First-principles data

DFT-r2SCAN gives Ta2Ni2Be15 [R-3m] a bulk modulus of 163 GPa.

r2SCAN+rVV10 predicts that ScAsTe [Pnma] has a bulk modulus of 77 GPa.

r2SCAN+rVV10 predicts that pyrophyllite dehydroxylate (Al₂O₁₁Si₄) has a bulk modulus of 57 GPa.

r2SCAN+rVV10 gives TlTaS3 [Pnma] a bulk modulus of 40 GPa.

r2SCAN+rVV10 predicts that anti-Ruddlesden-Popper Ba₄OSb₂ [No. 139] has a bulk modulus of 40 GPa.

DFT-r2SCAN predicts that MgN₃Ta₂ [No. 193] has a bulk modulus of 295 GPa.

DFT-r2SCAN gives BeFePt₂ [No. 123] a bulk modulus of 223 GPa.

DFT-r2SCAN predicts that Cu₂PdTi₂ [No. 71] has a bulk modulus of 152 GPa.

DFT-r2SCAN predicts that cubic zirconium oxysulfide has a bulk modulus of 143 GPa.

DFT-r2SCAN gives Ti2VC3 [P-3m1] a bulk modulus of 283 GPa.

r2SCAN+rVV10 gives Rb₂Te₅ [No. 12] a bulk modulus of 18 GPa.

DFT-r2SCAN predicts that MgNY₃ [No. 74] has a bulk modulus of 72 GPa.

DFT-r2SCAN predicts that CoSc₂Zn [No. 123] has a bulk modulus of 88 GPa.

r2SCAN+U+rVV10 gives Y2CuGe4O12 [P-1] a bulk modulus of 97 GPa.

DFT-r2SCAN gives GaLi₂Rh [No. 216] a bulk modulus of 90 GPa.

DFT-r2SCAN gives Co₂Si₂Zr [No. 139] a bulk modulus of 200 GPa.